{"compound": "fluorosilicate glass (SiOF) with 7% F (modelled as Si36F8O68)", "system": "reaction Si-O + H2S → Si-SH + H-O of one molecule with one Si-O bond, at one 1.63 Å bond picked for a low product, with the attacked Si bonded to 4 O, and the leaving O to 2 Si at an angle of 128° to the bond, in the product", "method": "r2SCAN+rVV10", "remark": "the glass is a bond-switching model", "distance between the attacked Si and the leaving O [Å]": 3.41, "d(Si–S) between the attacked atom and the S from the molecule [Å]": 2.12, "S(molecule)–H(transferred) distance [Å]": 5.31, "O(leaving)–H(transferred) distance [Å]": 0.97}
{"compound": "low-density amorphous form of SiO2", "system": "reaction Si-O + NH3 → Si-NH2 + H-O of one molecule with one Si-O bond, at one 1.63 Å bond picked for a low transition state and for a low product, with the attacked Si bonded to 4 O, and the leaving O to 2 Si at an angle of 160° to the bond, with the molecule beside it, before it reacts", "method": "r2SCAN+rVV10", "remark": "the glass is a bond-switching model", "distance between the attacked Si and the leaving O [Å]": 1.69, "d(Si–N) between the attacked atom and the N from the molecule [Å]": 2.00, "N(molecule)–H(transferred) distance [Å]": 1.02, "O(leaving)–H(transferred) distance [Å]": 2.59}